Relaxed structures from a DFT study of interstitial H at the C core of the 30° Shockley partial in SiC (F-43m)

They can include metastable forms and reference structures, such as a clean host or a free molecule. Learned potentials proposed many of the starting structures, and made any amorphous part.

The defect in the dipole's cell (C288HSi288, charge +2, net moment 1 μB), relaxed in r2SCAN:
577
Lattice="16.4965 -15.1155 0.7512 15.6266 15.1155 -0.6638 0 0 12.3218" pbc="T T T"
C 9.608 7.229 -0.273
Si 20.335 5.355 -0.161
C 20.321 7.229 -0.17
Si 11.404 7.851 -0.192
Si 22.09 7.867 -0.227
C 11.42 9.752 -0.176
Si 13.267 2.823 -0.09
Si 18.61 2.835 -0.07
C 13.221 4.711 -0.142
C 18.572 4.715 -0.119
Si 15.001 5.337 -0.12
C 14.986 7.225 -0.134
Si 16.766 7.852 -0.128
C 16.772 9.739 -0.106
Si 13.219 10.369 -0.115
Si 18.552 10.365 -0.124
C 18.583 12.252 -0.073
Si 11.614 0.303 0.033
Si 16.934 0.312 0.04
C 16.854 2.197 -0.048
C 13.262 12.265 -0.049
Si 15.068 12.897 -0.025
C 9.872 -0.345 0.098
Si 9.956 -2.23 0.219
Si 20.633 -2.197 0.193
C 22.519 -5.336 0.322
C 24.32 -2.763 0.343
Si 8.234 -4.772 0.362
Si 24.312 -4.698 0.392
C 8.223 -2.918 0.357
C 6.458 -5.384 0.453
Si 4.734 -2.234 0.551
Si 26.149 -2.195 0.632
H 7.193 -0.445 0.689
C 4.813 -0.335 0.671
Si 3.089 0.311 0.739
C 31.672 -0.322 0.835
C 26.304 -0.29 0.903
Si 29.926 0.323 0.881
C 3.245 2.205 0.912
Si 5.064 2.816 0.98
Si 26.541 2.912 1.127
C 5.101 4.711 1.058
C 26.547 4.77 1.162
Si 6.906 5.312 1.189
Si 8.707 7.864 1.242
C 8.776 2.145 1.327
C 24.765 2.337 1.265
C 10.523 4.701 1.329
Si 22.99 5.395 1.291
C 22.984 7.256 1.295
Si 24.754 0.529 1.439
Si 10.561 2.809 1.387
Si 21.258 2.858 1.416
C 15.902 4.71 1.429
C 21.235 4.732 1.372
Si 12.312 5.333 1.381
Si 17.673 5.341 1.421
C 12.302 7.227 1.362
C 17.656 7.223 1.409
Si 14.091 7.851 1.403
Si 19.429 7.852 1.382
C 14.104 9.744 1.426
C 19.427 9.729 1.402
Si 15.893 10.369 1.443
C 14.178 2.195 1.474
C 19.515 2.205 1.477
Si 15.947 2.826 1.478
C 15.933 12.261 1.502
Si 17.725 12.895 1.493
C 12.507 -0.324 1.605
C 17.85 -0.318 1.594
C 23.136 -0.3 1.56
Si 8.997 0.281 1.648
Si 14.269 0.31 1.577
Si 19.596 0.323 1.572
C 14.399 -12.901 1.683
Si 16.191 -12.269 1.666
C 16.231 -10.381 1.727
Si 18.021 -9.754 1.741
C 14.448 -5.346 1.749
Si 16.221 -4.719 1.738
C 16.175 -2.833 1.689
Si 12.6 -2.208 1.698
Si 17.942 -2.205 1.69
Si 12.698 -9.728 1.773
C 12.692 -7.853 1.791
C 18.033 -7.863 1.765
Si 14.468 -7.227 1.762
Si 19.821 -7.241 1.802
C 19.813 -5.346 1.784
Si 10.884 -4.726 1.807
Si 21.598 -4.72 1.834
C 10.843 -2.846 1.766
C 21.566 -2.82 1.774
Si 23.344 -2.182 1.81
C 7.351 -0.485 1.784
C 23.415 -7.889 1.92
Si 9.133 -7.235 1.888
C 9.117 -5.364 1.897
Si 7.348 -2.315 1.935
C 25.218 -5.333 1.966
Si 5.571 -4.766 2.016
Si 27.023 -4.735 2.104
C 5.581 -2.899 2.059
C 27.059 -2.83 2.172
Si 28.882 -2.22 2.249
C 2.199 -0.325 2.269
Si 0.448 0.316 2.314
Si 5.752 0.294 2.257
C 29.014 -0.32 2.397
Si 27.3 0.345 2.473
C 5.966 2.173 2.53
C 27.381 2.232 2.634
Si 25.664 5.395 2.724
Si 7.805 2.747 2.789
Si 23.876 2.95 2.828
C 7.809 4.665 2.769
C 23.882 4.792 2.815
Si 9.604 5.316 2.842
C 9.606 7.227 2.809
C 13.219 4.708 2.939
Si 20.337 5.355 2.919
C 14.985 7.224 2.947
C 20.323 7.23 2.911
Si 11.402 7.85 2.889
Si 22.093 7.867 2.855
C 11.417 9.752 2.905
C 11.486 2.183 2.967
C 16.857 2.198 3.031
C 22.16 2.23 2.956
Si 13.265 2.82 2.993
Si 18.612 2.835 3.01
C 18.574 4.716 2.961
Si 15 5.336 2.961
Si 16.766 7.852 2.953
C 16.773 9.74 2.975
Si 13.216 10.368 2.967
Si 18.553 10.366 2.959
C 13.255 12.265 3.033
C 18.588 12.255 3.012
C 15.191 -0.32 3.126
C 20.5 -0.311 3.14
Si 11.608 0.3 3.144
Si 16.943 0.313 3.116
Si 22.217 0.352 3.076
Si 15.059 12.896 3.055
C 17.059 -12.905 3.195
Si 13.541 -12.256 3.243
Si 18.859 -12.277 3.211
C 13.51 -2.839 3.238
Si 15.271 -2.205 3.214
C 9.847 -0.348 3.239
C 13.568 -10.373 3.297
C 18.905 -10.385 3.281
Si 20.703 -9.766 3.339
Si 15.352 -9.745 3.276
C 15.356 -7.859 3.298
Si 11.804 -7.229 3.342
Si 17.138 -7.234 3.301
C 11.785 -5.355 3.332
C 17.123 -5.346 3.287
Si 13.553 -4.72 3.288
Si 18.902 -4.722 3.307
C 18.859 -2.832 3.254
Si 9.956 -2.226 3.319
Si 20.629 -2.201 3.275
C 10.031 -7.863 3.401
C 20.721 -7.867 3.356
Si 22.515 -7.248 3.433
C 22.52 -5.334 3.402
C 24.324 -2.759 3.421
C 6.458 -5.38 3.538
Si 8.228 -4.752 3.464
Si 24.313 -4.697 3.472
C 8.204 -2.865 3.485
Si 4.748 -2.242 3.641
Si 26.164 -2.206 3.708
C 4.874 -0.346 3.776
Si 3.112 0.307 3.831
C 31.652 -0.322 3.917
C 26.368 -0.31 3.984
Si 29.912 0.323 3.966
C 3.247 2.203 3.995
Si 24.752 0.528 4.114
Si 5.061 2.82 4.063
C 5.098 4.715 4.139
Si 26.548 2.913 4.207
C 26.55 4.77 4.242
C 24.779 2.333 4.344
Si 6.903 5.316 4.269
Si 8.706 7.864 4.322
C 8.748 2.121 4.413
C 10.516 4.69 4.411
Si 22.99 5.392 4.375
C 12.3 7.222 4.442
C 22.986 7.25 4.376
Si 10.552 2.792 4.47
Si 21.256 2.858 4.498
C 15.904 4.711 4.509
C 21.234 4.731 4.452
Si 12.308 5.327 4.462
Si 17.674 5.342 4.501
C 17.656 7.223 4.489
Si 14.089 7.848 4.483
Si 19.429 7.851 4.462
C 14.101 9.741 4.505
C 19.426 9.727 4.484
Si 15.889 10.367 4.523
C 23.195 -0.278 4.648
Si 14.295 0.31 4.649
C 14.187 2.195 4.552
C 19.514 2.205 4.558
Si 15.952 2.827 4.557
C 15.925 12.259 4.58
Si 17.713 12.895 4.571
Si 16.185 -12.267 4.747
C 12.554 -0.33 4.67
C 17.848 -0.318 4.677
Si 19.592 0.323 4.658
C 14.393 -12.9 4.764
C 16.229 -10.379 4.808
Si 18.018 -9.751 4.822
C 18.032 -7.86 4.845
Si 14.469 -7.227 4.843
C 14.448 -5.346 4.83
Si 16.221 -4.719 4.819
C 10.87 -2.866 4.835
C 16.176 -2.833 4.77
Si 12.619 -2.214 4.772
Si 17.941 -2.205 4.771
Si 8.936 0.254 4.815
Si 12.699 -9.728 4.854
C 12.693 -7.854 4.873
Si 19.821 -7.239 4.883
C 19.815 -5.343 4.865
Si 10.895 -4.742 4.88
Si 21.601 -4.715 4.915
C 21.574 -2.812 4.854
Si 23.358 -2.168 4.893
C 23.414 -7.887 5
Si 9.141 -7.256 4.957
C 9.136 -5.4 4.957
C 25.216 -5.333 5.047
Si 5.572 -4.771 5.103
Si 7.34 -2.308 5.106
Si 27.021 -4.734 5.187
C 5.575 -2.904 5.155
C 27.054 -2.828 5.259
Si 28.876 -2.216 5.334
C 2.174 -0.324 5.335
Si 0.435 0.318 5.383
Si 5.707 0.288 5.389
C 28.992 -0.315 5.488
Si 27.264 0.356 5.568
C 5.95 2.176 5.611
C 7.338 -0.496 5.671
C 27.377 2.236 5.719
C 7.806 4.67 5.848
Si 25.663 5.39 5.807
Si 7.796 2.754 5.87
Si 23.88 2.922 5.903
C 23.885 4.775 5.894
Si 9.603 5.317 5.922
C 9.606 7.227 5.888
Si 22.092 7.858 5.934
C 11.503 2.183 6.042
C 22.16 2.23 6.034
C 13.223 4.711 6.018
C 18.573 4.715 6.042
Si 15.002 5.338 6.04
Si 20.336 5.353 6
C 14.985 7.225 6.027
C 20.322 7.225 5.991
Si 11.402 7.849 5.969
Si 16.765 7.851 6.033
C 11.418 9.751 5.985
Si 13.216 10.368 6.046
Si 18.546 10.362 6.038
Si 22.244 0.36 6.144
C 16.857 2.198 6.112
Si 13.274 2.824 6.07
Si 18.613 2.835 6.091
C 16.768 9.737 6.055
C 18.564 12.247 6.09
C 13.257 12.264 6.112
Si 15.059 12.896 6.136
C 15.192 -0.32 6.213
C 20.515 -0.306 6.214
Si 11.676 0.297 6.195
Si 16.943 0.313 6.2
C 17.054 -12.903 6.273
Si 13.537 -12.256 6.325
Si 18.854 -12.273 6.291
C 13.513 -2.839 6.323
C 18.861 -2.83 6.334
Si 15.273 -2.205 6.298
C 9.982 -0.369 6.261
C 13.567 -10.372 6.379
C 18.903 -10.382 6.36
Si 20.701 -9.766 6.421
Si 15.351 -9.744 6.358
C 15.356 -7.859 6.38
C 20.72 -7.867 6.438
Si 11.804 -7.232 6.425
Si 17.138 -7.233 6.382
C 11.785 -5.357 6.417
C 17.123 -5.345 6.369
Si 13.553 -4.721 6.371
Si 18.903 -4.72 6.388
Si 9.995 -2.258 6.381
Si 20.632 -2.197 6.353
C 10.03 -7.865 6.485
Si 22.514 -7.248 6.514
C 22.518 -5.334 6.483
Si 8.259 -4.824 6.522
C 8.28 -3.005 6.516
C 24.319 -2.763 6.504
C 6.466 -5.396 6.613
Si 24.312 -4.697 6.553
Si 4.704 -2.235 6.713
Si 26.149 -2.195 6.793
C 4.728 -0.34 6.835
Si 3.04 0.318 6.91
C 31.658 -0.322 6.997
Si 29.918 0.324 7.043
C 26.305 -0.29 7.065
C 3.231 2.21 7.076
Si 5.057 2.816 7.142
C 5.096 4.712 7.223
Si 26.541 2.911 7.289
C 26.547 4.769 7.326
Si 6.903 5.315 7.35
C 7.371 -0.51 7.426
C 24.765 2.336 7.428
Si 8.706 7.864 7.402
C 8.788 2.143 7.47
Si 10.569 2.808 7.541
C 10.526 4.701 7.487
C 21.235 4.73 7.533
Si 12.313 5.333 7.541
Si 22.991 5.39 7.452
C 12.302 7.227 7.522
C 22.987 7.249 7.456
Si 19.43 7.852 7.541
Si 24.755 0.528 7.601
C 14.187 2.196 7.634
C 19.516 2.205 7.639
Si 15.952 2.828 7.638
Si 21.258 2.856 7.577
C 15.905 4.712 7.59
Si 17.675 5.342 7.581
C 17.657 7.224 7.569
Si 14.091 7.851 7.563
C 14.101 9.743 7.586
C 19.43 9.73 7.559
Si 15.889 10.368 7.604
C 23.136 -0.3 7.722
Si 9.012 0.264 7.707
Si 14.293 0.311 7.74
Si 19.597 0.323 7.735
C 15.924 12.259 7.663
Si 17.711 12.894 7.654
C 14.394 -12.9 7.845
Si 16.185 -12.267 7.828
C 12.549 -0.327 7.765
C 17.852 -0.318 7.758
C 16.228 -10.379 7.889
Si 18.018 -9.752 7.904
Si 12.697 -9.729 7.936
C 18.031 -7.861 7.927
Si 14.468 -7.227 7.925
C 14.449 -5.346 7.913
C 19.812 -5.345 7.946
Si 16.222 -4.718 7.901
C 10.87 -2.862 7.926
C 16.177 -2.833 7.853
C 21.565 -2.819 7.936
Si 12.62 -2.211 7.859
Si 17.943 -2.204 7.853
C 12.692 -7.855 7.956
Si 9.142 -7.257 8.049
Si 19.819 -7.24 7.965
Si 10.895 -4.741 7.967
Si 21.597 -4.719 7.996
Si 7.366 -2.318 7.992
Si 23.344 -2.182 7.972
C 23.414 -7.887 8.081
C 9.137 -5.402 8.054
C 25.217 -5.333 8.127
Si 5.577 -4.766 8.169
C 5.59 -2.895 8.199
Si 27.022 -4.735 8.265
C 27.057 -2.83 8.333
Si 5.795 0.265 8.287
Si 28.88 -2.22 8.412
C 2.165 -0.326 8.432
Si 0.429 0.318 8.478
C 29.012 -0.321 8.561
Si 27.299 0.346 8.637
C 5.991 2.148 8.671
C 27.38 2.232 8.797
Si 7.822 2.748 8.933
C 7.813 4.666 8.923
Si 25.664 5.394 8.891
Si 23.876 2.95 8.991
C 23.882 4.791 8.979
Si 9.608 5.319 8.999
C 9.608 7.229 8.968
Si 11.403 7.852 9.049
Si 22.093 7.866 9.012
C 11.494 2.187 9.121
C 22.16 2.23 9.118
C 13.222 4.711 9.099
C 18.574 4.716 9.122
Si 15.002 5.338 9.121
Si 20.337 5.355 9.08
C 14.986 7.226 9.107
C 20.323 7.23 9.07
Si 16.767 7.852 9.113
C 16.774 9.74 9.134
C 11.418 9.753 9.066
Si 13.216 10.369 9.128
Si 18.554 10.366 9.115
Si 22.217 0.352 9.238
C 16.857 2.198 9.193
Si 13.27 2.823 9.15
Si 18.613 2.835 9.171
C 13.255 12.265 9.196
C 18.588 12.254 9.163
Si 15.058 12.896 9.219
C 9.859 -0.348 9.311
C 15.193 -0.319 9.297
C 20.5 -0.31 9.302
Si 11.617 0.303 9.268
Si 16.944 0.314 9.282
C 17.053 -12.903 9.357
Si 13.539 -12.255 9.406
Si 18.854 -12.273 9.373
C 18.903 -10.382 9.444
Si 15.351 -9.744 9.439
C 13.512 -2.838 9.407
C 18.859 -2.831 9.417
Si 15.272 -2.204 9.381
Si 20.629 -2.201 9.437
C 13.568 -10.372 9.46
Si 20.702 -9.767 9.502
C 15.356 -7.859 9.461
C 20.72 -7.868 9.518
Si 11.804 -7.229 9.509
Si 17.137 -7.233 9.463
C 11.786 -5.355 9.501
C 17.122 -5.345 9.45
Si 13.553 -4.72 9.454
Si 18.902 -4.721 9.469
Si 9.96 -2.229 9.45
C 10.032 -7.864 9.571
Si 22.515 -7.248 9.594
C 22.52 -5.334 9.564
Si 8.233 -4.763 9.589
Si 24.313 -4.696 9.633
C 8.214 -2.883 9.562
C 24.324 -2.759 9.583
C 6.46 -5.381 9.69
Si 4.75 -2.244 9.777
Si 26.163 -2.206 9.869
C 4.882 -0.349 9.858
Si 3.116 0.307 9.96
C 26.367 -0.31 10.147
C 31.65 -0.322 10.086
Si 29.911 0.323 10.132
C 3.255 2.2 10.147
Si 5.077 2.805 10.21
Si 24.751 0.529 10.277
C 5.105 4.704 10.294
Si 26.547 2.914 10.371
C 26.549 4.772 10.408
Si 6.908 5.311 10.427
C 24.779 2.333 10.507
Si 22.989 5.397 10.537
C 22.984 7.257 10.537
Si 8.707 7.864 10.482
C 8.775 2.152 10.555
Si 10.563 2.81 10.624
C 10.524 4.702 10.569
C 21.234 4.733 10.614
Si 12.313 5.333 10.621
C 12.303 7.227 10.603
C 17.656 7.223 10.649
Si 14.092 7.851 10.644
Si 19.429 7.852 10.622
C 19.426 9.728 10.641
C 14.181 2.196 10.714
C 19.514 2.206 10.719
Si 15.949 2.826 10.719
Si 21.256 2.859 10.659
C 15.903 4.711 10.67
Si 17.674 5.342 10.662
C 14.105 9.743 10.666
Si 15.894 10.369 10.683
C 15.935 12.261 10.74
Si 17.727 12.895 10.728
C 12.518 -0.324 10.832
C 17.846 -0.318 10.842
C 23.195 -0.278 10.809
Si 8.961 0.287 10.821
Si 14.275 0.31 10.813
Si 19.591 0.324 10.821
C 14.393 -12.9 10.926
Si 16.185 -12.267 10.91
C 16.175 -2.833 10.935
Si 12.604 -2.208 10.934
Si 17.941 -2.204 10.934
C 16.229 -10.379 10.97
Si 18.018 -9.751 10.985
Si 12.699 -9.727 11.017
C 12.692 -7.852 11.038
C 18.032 -7.861 11.007
Si 14.468 -7.227 11.006
Si 19.821 -7.239 11.045
C 14.447 -5.345 10.995
C 19.815 -5.343 11.026
Si 10.886 -4.728 11.043
Si 16.221 -4.718 10.982
C 10.847 -2.848 10.996
C 21.574 -2.813 11.015
Si 9.134 -7.238 11.122
C 9.121 -5.371 11.12
Si 21.601 -4.715 11.076
Si 7.341 -2.322 11.146
Si 23.358 -2.168 11.054
C 7.339 -0.491 11.109
C 23.416 -7.89 11.16
C 25.217 -5.333 11.208
Si 5.57 -4.769 11.256
Si 27.022 -4.734 11.348
C 5.577 -2.904 11.294
C 27.055 -2.828 11.42
Si 28.877 -2.216 11.496
C 2.205 -0.325 11.489
Si 0.453 0.316 11.543
Si 5.734 0.298 11.471
C 28.993 -0.315 11.652
Si 27.265 0.356 11.731
C 5.971 2.17 11.767
C 27.378 2.236 11.88
Si 7.813 2.75 12.025
C 7.812 4.667 12.008
Si 25.66 5.399 11.969
Si 23.88 2.925 12.064
C 23.884 4.779 12.055
Si 9.607 5.319 12.082
C 11.49 2.188 12.204
C 22.16 2.232 12.195
Si 22.244 0.36 12.306
C 17.062 -12.905 12.432
Si 18.864 -12.277 12.448
C 15.176 -0.319 12.374
C 20.515 -0.306 12.375
Si 13.538 -12.256 12.487
C 13.568 -10.373 12.54
C 18.907 -10.386 12.52
Si 15.352 -9.745 12.52
C 15.357 -7.86 12.541
Si 17.139 -7.233 12.543
C 17.124 -5.346 12.53
Si 13.547 -4.717 12.533
Si 18.903 -4.721 12.549
C 13.5 -2.834 12.484
C 18.862 -2.83 12.495
Si 15.264 -2.204 12.459
Si 20.706 -9.771 12.578
C 10.024 -7.85 12.648
C 20.722 -7.871 12.597
Si 11.8 -7.224 12.587
C 11.777 -5.347 12.579
Si 22.515 -7.25 12.674
